Simulation summary

## aqueous [NbO(C2O4)(OH)(H2O)2], distorted octahedral, singlet, ligand bound by 2 carboxyl O; ligand, in any protonation state: oxalate
ωB97M-V/SMD//B3LYP-D4 with no outer waters results
lowest Wiberg bond order from Nb to the ligand's carboxyl O: 0.46
highest Wiberg bond order from Nb to the ligand's carboxyl O: 0.56
Wiberg bond order from Nb to oxo: 1.92
Wiberg bond order from Nb to hydroxide: 0.94
lowest Wiberg bond order from Nb to water: 0.21
highest Wiberg bond order from Nb to water: 0.38